DFT results

Crystal	Symmetry	Theory	Remark	Energy of formation [eV/atom]	experiment
Pd3Si	Pm-3m	r2SCAN	-	-0.39	Pd3Si (Pnma): formation enthalpy -253 kJ/mol, or -0.655 eV/atom (298 K)
ScIrCoIn	F-43m	LDA	-	-0.51	-
Rb2CAs2	C2/m	optB86b-vdW	-	-0.01	-
SrFe2F6	P-31m	r²SCAN+rVV10	-	-2.92	-
CdHgZnSe3	Imm2	LDA	-	-0.46	-
CuZn2Si	Pmm2	PBEsol	-	0.12	-
SrBiAsO6	P312	PBEsol	-	-1.62	-
LiLaSe2	P-3m1	PET-OMAD-S (machine-learned potential)	-	-1.58	-
LaPtGe3	I4mm	r²SCAN-L	-	-0.73	-
Mg2Zn3CdO6	P1	WC	-	-1.84	-
NaGaTe2	I4/mcm	PBEsol	-	-0.57	-
HfPdIn2	P4/mmm	PBEsol+SOC	-	-0.40	-
CsCuC2	P42/mmc	r²SCAN+SOC	-	0.16	-
Ag2Zn2In2Se5S	P1	SevenNet-0+D3(BJ) (machine-learned potential)	-	-0.48	-
CuScW2O8	C2/c	HSE06	-	-2.26	-
TiPdPt	P63/mmc	optB88-vdW	doubtful: it includes the strain energy of another functional's geometry	-0.79	-
SnTiSiGeO7	P1	HSE06	-	-2.27	-
Ag4Li2InGa	P4/mmm	LDA	doubtful: it includes the strain energy of another functional's geometry	-0.24	-
MgCeSn	I4/mmm	SevenNet-l3i5 (machine-learned potential)	-	-0.43	-
V2IrCu	P4/mmm	vdW-DF-cx	doubtful: it includes the strain energy of another functional's geometry	-0.14	-
Y3Ni2O6	I4/mmm	HSE06	doubtful: it includes the strain energy of another functional's geometry	-2.72	-
Pb2VO4	I4/mmm	PBEsol	-	-1.65	-
Ba2Ca4P2SbAs	I4mm	SCAN	-	-1.19	-
Ir6Cu3Mg2Zn	Cmm2	PET-OMAD-S (machine-learned potential)	-	-0.06	-
GaAl2BSb4	P3m1	optB88-vdW	doubtful: it includes the strain energy of another functional's geometry	0.08	-
Cu2MgSiTe4	I-4	r2SCAN	-	-0.34	-
Ac2SH4	R-3m	r²SCAN+SOC	-	-1.19	-
PdNiP	P-62m	PBEsol	-	-0.54	-
Zr2TiCu	P42/mmc	r2SCAN	-	0.04	-
TaZr2TiN2	Amm2	LDA	doubtful: it includes the strain energy of another functional's geometry	-1.60	-
La2AlSbTe6	Cm	HSE06+D3(BJ)	-	-0.92	-
CaSbS2Br	C2/m	rev-vdW-DF2	-	-1.36	-